In₂Al₅As₆Sb (#8), neutral As vacancy defect (site 1 of 6), 42 atoms per supercell by PBEsol => largest spin moment on one atom 0.100 μB
Hg₂Zn₅Te₇ (#119), neutral Zn vacancy defect (site 1 of 3), relative to the pure elements, supercell of 28 atoms by PBEsol => defect formation energy 2.1 eV
CaYO₂Cl (010) surface (#12), 3.9-Å-thick slab by r2SCAN => ionization energy 5.8 eV
LaIr₄B₄ (#86), Al at the B position, site fraction 1/16 by r2SCAN => substitution energy 0.5 eV